Simulation summary

Crystal & Symmetry & System & Method & Result \\
\hline
Zr2Mo2C3 & R3m & (11-20) surface, 7.9 Å film & DFT (r2SCAN) & work function φ 3.33 eV \\
Pd13In3 & Amm2 & Cd substituting for In (next to 1 In and 11 Pd), 1 in 6 & DFT-PBEsol & density of states within about 0.4 eV of the Fermi energy 0.881 states/eV per atom \\